LAK on r²SCAN geometries run on amorphous InGaZnO4 (cooled at 270 K/ps), In atom (neighbours O at 2.12, 2.14, 2.16, 2.19, 2.27 and 2.34 Å; nearest metal Zn at 2.89 Å; 4.63 Å from the defect) at an O vacancy with one H 3.0 Å away (charge 0; as H on metal; the missing O was bonded to 1 In, 1 Ga and 1 Zn; the metals nearest to the vacant site are Zn at 1.7 Å, In at 2.1 Å, Ga at 2.5 Å, Zn at 3.2 Å and Zn at 3.5 Å) (remark: a learned potential made the glass; this form is never the stable one in HSE06) finished: atomic s spin population ρ_s in the PAW sphere = 0.002 electrons, p-orbital spin population in the atom's PAW sphere = 0.000 electrons, d contribution to the atomic spin moment inside the PAW sphere = 0.000 electrons